With GW (G0W0@HSE06), we obtain for AgBC4N4 in P-43m a computed direct gap E_g,dir of 8.201 eV and a median optical excitation energy of 12.77 eV. With revM11, we obtain for tetragonal Bi₂Au₂O₂SSe in P4mm, no. 99 (on the lattice of Ag2Bi2O2SSe) a computed direct gap E_g,dir of 5.499 eV. Calculations on LaFBr2 in P63/mmc with HSE06+D3 yield a computed direct gap E_g,dir of 5.097 eV. Calculations on monoclinic Ir₂SbAsS₂ in P2₁, no. 4 (+2.25% shear strain between [100] and [010]) with HLE17 yield a computed direct gap E_g,dir of 1.541 eV. Calculations on monoclinic HfSn₃SSe₇ in Cm, no. 8 (+1% uniaxial strain along [010]) with hybrid DFT (HSE06) yield a computed direct gap E_g,dir of 0.999 eV. With LAK, we obtain for rhombohedral Al₂MgSiO₆ in R3, no. 146 a computed direct gap E_g,dir of 7.358 eV. Calculations on tetragonal Ta₂SrO₆ in P4/mmm, no. 123 (+1% biaxial strain in the (001) plane) with DFT (r2SCAN) yield a computed direct gap E_g,dir of 3.219 eV. When unstrained Ta2SrO6 (orthorhombic, Pnma) is measured, the band gap is 4.4 eV. Calculations on triclinic C₁₆H₁₁N₃ in P1̄, no. 2 (at 3 GPa) with M08-SO yield a computed direct gap E_g,dir of 4.509 eV. Calculations on alpha-cristobalite GeO2 in P41212 with GW (G0W0@PBEsol) yield a computed direct gap E_g,dir of 6.007 eV. As measured, GeO2 (rutile, P42/mnm) has a band gap of 4.68 eV. With HSE06+D3, we obtain for monoclinic C₇H₄Cl₂O in P2₁, no. 4 (+1.5% biaxial strain in the (001) plane) a computed direct gap E_g,dir of 3.878 eV, an energy relative to the unstrained structure of 0.019 meV atom⁻¹ and an average in-plane stress (tensile positive) of 0.236 GPa. With DFT (r2SCAN), we obtain for monoclinic Sn₇STe₆ in C2/m, no. 12 (remark: doubtful: the gap is so narrow that the bands may be crossed or inverted) a computed direct gap E_g,dir of 0.103 eV. With DFT (r2SCAN), we obtain for PbTiO3 in P21/m a computed direct gap E_g,dir of 3.378 eV. With HSE06+D3(BJ), we obtain for O in Pnnm a computed direct gap E_g,dir of 6.121 eV. Calculations on orthorhombic AlAgSe₂ in Ama2, no. 40 with GW (G0W0@HSE06) yield a computed direct gap E_g,dir of 0.869 eV. Experimentally, AlAgSe2 (chalcopyrite, I-42d) has a band gap of 2.55 eV. Calculations on triclinic C₉H₅N in P1̄, no. 2 (at 1.5 GPa) with r2SCAN+rVV10 yield a computed direct gap E_g,dir of 3.062 eV. Calculations on rhombohedral CO₂ in R3̄c, no. 167 with HSE06+D3 yield a computed direct gap E_g,dir of 8.462 eV.